DFT results

Calculations on RuO4 adsorbed on a full inhibitor layer of trichloro(propyl)silane (bound by Si(nPr)Cl3 → SiC3H7Cl2* + Cl*; 1.7 per nm²) on clean (100)-oriented TiN surface (A = 1.78 nm², P = 10 Pa) with transition-state theory on rev-vdW-DF2//r2SCAN+rVV10 (remark: not checked against measurements; its electronic state is in doubt; with estimated vibrations) yield a log10 of the equilibrium fractional coverage by the intact molecule at 250 °C, ignoring reactions of 0.0.

With transition-state theory on optB88-vdW//r2SCAN+rVV10, we obtain for (benzene)(1,3-cyclohexadiene)ruthenium adsorbed on a full inhibitor layer of bis(dimethylamino)dimethylsilane (bound by SiMe2(NMe2)2 → SiC6H17N2* + ½ H2; 1.9 per nm²) on pristine Ru(0001) (A = 1.57 nm², P = 10 Pa) (remark: not checked against measurements; with estimated vibrations) a log10 of the equilibrium fractional coverage by the intact molecule at 250 °C, ignoring reactions of -6.2.